Computed values

Q: What does r2SCAN meta-GGA give for a Vac_Fe⁰ center (site 4 of 4) in Fe15Co (Pm-3m, No. 221) (periodic cell with 32 atoms)?
A: The mean outward displacement of first-shell atoms from the defect site is -0.122 Å and the largest displacement of a host atom is 0.140 Å.